compound	space group	case	theory	remark	isotropic ²⁹Si hyperfine coupling a [MHz]	axial ²⁹Si hyperfine coupling b (A∥ = a + 2b) [MHz]
diamond cubic Si	Fd-3m	Au on Si's site next to interstitial H, charge +1, spin 1/2, about C1 symmetry, nucleus: Si with 4 Si at 2.35 to 2.36 Å, 3.78 Å from the atom with the most spin	DD-PBE0 on HSE06 geometries	the isotropic part lacks core polarization	-13.3	-4.19